Simulation summary

At the r²SCAN level, Ba2Au2Sn (Immm) (-1.5% biaxial strain in the (100) plane) shows a density of states within about 0.2 eV of the Fermi energy of 0.288 states/eV per atom, a strain energy Es of 2.746 meV/atom and an average in-plane normal stress (+ tensile, − compressive) of -0.993 GPa.